Computed values

Task: estimate the r²SCAN+D3(BJ) result for In4Ga2TeSe5 in P3m1.
Answer: unit cell dimension a 3.986 Å and lattice parameter c 25.12 Å

Task: estimate the r²SCAN result for K3Rb2AuO2Te in P-4m2.
Answer: formation energy -1.2 eV/atom